With r²SCAN, we obtain for interstitial F in bixbyite In2O3 in Ia-3 (charge -1) an on-site force constant of F along the softest direction of 4.9 eV/Å², an intermediate principal on-site spring constant k_mid of fluorine of 11.4 eV/Å² and an on-site spring constant k_max of fluorine in the direction of greatest stiffness of 11.4 eV/Å².